Compound & Functional & Result \\
\hline
InGaSb$_2$(100) [zincblende (110)] covered by HfGeO$_4$(112) & r²SCAN+rVV10 with HSE06 band edges & hole barrier from HfGeO$_4$ into InGaSb$_2$ -3.38 eV; electron barrier from InGaSb$_2$ into HfGeO$_4$ 2.75 eV \\
F-43m BAs(100) on Fm-3m MgO(100) & r²SCAN+rVV10 with HSE06 band edges & hole barrier from BAs into MgO 4.10 eV; electron barrier from MgO into BAs -0.837 eV \\